Calculated properties

Mn8Si2B3 (space group Pmmn, no. 59) was studied in r2SCAN meta-GGA, where its mass density equals 6.23 g/cm^3, its E_hull (compound itself excluded from the hull) equals 65 meV per atom, its cohesive energy Ec equals 4.45 eV per atom and its total DOS at the Fermi energy equals 0.37 per eV per atom.
Rb3Hg2Cl7 (space group I4/mmm) was studied in r2SCAN meta-GGA, where its mass density equals 4.02 g/cm^3, its E_hull (compound itself excluded from the hull) equals 22 meV per atom and its cohesive energy Ec equals 2.55 eV per atom.
L12 hafnium trialuminide was studied in r2SCAN meta-GGA, where its mass density equals 6.43 g/cm^3, its E_hull (compound itself excluded from the hull) equals 30 meV per atom, its cohesive energy Ec equals 4.69 eV per atom and its total DOS at the Fermi energy equals 0.41 per eV per atom. Measurements on HfAl3 (I4/mmm) find a density of 6.31 g/cm³ (X-ray).
Within r2SCAN+rVV10, Ag32RhSn7Se32 (space group Cm, no. 8) is found to have a mass density of 6.65 g/cm^3, an E_hull (compound itself excluded from the hull) of 53 meV per atom, a cohesive energy Ec of 3.21 eV per atom and a total DOS at the Fermi energy of 0.00 per eV per atom.
ordered Ca3Mg0.875Cd0.125O4 (space group Fmmm, no. 69) was studied in r2SCAN0, where its mass density equals 3.60 g/cm^3 and its E_hull (compound itself excluded from the hull) equals 82 meV per atom.
Within r2SCAN meta-GGA, Mg7In5 (space group C2/m, no. 12) is found to have a mass density of 4.46 g/cm^3, an E_hull (compound itself excluded from the hull) of 46 meV per atom, a cohesive energy Ec of 2.08 eV per atom and a total DOS at the Fermi energy of 0.38 per eV per atom.
Within r2SCAN meta-GGA, HgInAsSe (space group R3m) is found to have a mass density of 6.72 g/cm^3, an E_hull (compound itself excluded from the hull) of 12 meV per atom and a cohesive energy Ec of 2.41 eV per atom.
CuS2 (space group Pnnm) was studied in r2SCAN meta-GGA, where its mass density equals 4.32 g/cm^3, its E_hull (compound itself excluded from the hull) equals 7 meV per atom, its cohesive energy Ec equals 3.46 eV per atom and its total DOS at the Fermi energy equals 0.42 per eV per atom. Measurements on CuS2 (pyrite type, Pa-3) find a density of 4.24 g/cm³.
Within r2SCAN+rVV10, ordered Ba0.25Sr0.75ZrO3 (space group I4mm, no. 107) is found to have a mass density of 5.62 g/cm^3, an E_hull (compound itself excluded from the hull) of 27 meV per atom and a cohesive energy Ec of 6.94 eV per atom.
Within r2SCAN+rVV10, GdBiTe3 (space group R3m, no. 160) is found to have a mass density of 7.10 g/cm^3, an E_hull (compound itself excluded from the hull) of 30 meV per atom and a cohesive energy Ec of 3.77 eV per atom.
Within r2SCAN meta-GGA, CaY3Au2 (space group Pmc2_1, no. 26) is found to have a mass density of 7.21 g/cm^3, an E_hull (compound itself excluded from the hull) of 14 meV per atom, a cohesive energy Ec of 4.23 eV per atom and a total DOS at the Fermi energy of 0.85 per eV per atom.
Within r2SCAN meta-GGA, Ni7PtSi8 (space group P-1, no. 2) is found to have a mass density of 6.99 g/cm^3, an E_hull (compound itself excluded from the hull) of 6 meV per atom, a cohesive energy Ec of 5.22 eV per atom and a total DOS at the Fermi energy of 0.27 per eV per atom.
PbBiVO5 (space group C2/m) was studied in r2SCAN meta-GGA, where its mass density equals 7.46 g/cm^3, its E_hull (compound itself excluded from the hull) equals 9 meV per atom and its cohesive energy Ec equals 4.93 eV per atom.
ScNi4Au (space group F-43m) was studied in r2SCAN meta-GGA, where its mass density equals 10.23 g/cm^3, its E_hull (compound itself excluded from the hull) equals -18 meV per atom, its cohesive energy Ec equals 4.72 eV per atom and its total DOS at the Fermi energy equals 0.85 per eV per atom.
Within r2SCAN0, Mg31ZnO32 (space group Pm-3m, no. 221) is found to have a mass density of 3.79 g/cm^3 and an E_hull (compound itself excluded from the hull) of 3 meV per atom.
Within r2SCAN meta-GGA, HfZr5N5 (space group C2/m, no. 12) is found to have a mass density of 8.13 g/cm^3, an E_hull (compound itself excluded from the hull) of 15 meV per atom, a cohesive energy Ec of 7.13 eV per atom and a total DOS at the Fermi energy of 0.40 per eV per atom.